We ran HSE06 on monoclinic indium telluride (In2Te) (#12) and found that its density of states within about 0.2 eV of the Fermi level is 0.175 states/eV per atom.
When N substituting for C in U2RuC2 (I4/mmm) (1 in 10) is calculated with PBEsol, the density of states within about 0.4 eV of the Fermi level is 1.555 states/eV per atom, the spin polarisation near the Fermi level is 19.81 %, the net spin moment of the cell is 3.854 μB and the largest spin moment on one atom is 0.361 μB.
We ran PBEsol+U on strontium substituting for lutetium in scheelite-type lutetium orthovanadate (1 in 4) and found that its net spin moment of the cell is 0.994 μB and its largest spin moment on one atom is 0.124 μB.
We ran TM on tetragonal Mg6IrZn intermetallic (#139) and found that its density of states within about 0.4 eV of the Fermi level is 0.323 states/eV per atom.
When tetragonal Ta5Pd intermetallic (#123) is calculated with r2SCAN, the lattice constant a is 3.298 Å and the lattice constant c is 9.658 Å.
We ran HISS on Hf2WSi2 (P4/mbm) and found that its calculated band gap is 0.00 eV.
We ran HSEsol+SOC on the (010) facet of monoclinic lutetium bismuth oxide (LuBiO4) (#15) (10.9 Å film) and found that its ionization energy is 8.31 eV.
We ran SOGGA on the (11-20) facet of hexagonal Nb4B2SnAs (#187) (5.0 Å film) and found that its density of states within about 0.2 eV of the Fermi level is 0.557 states/eV per atom.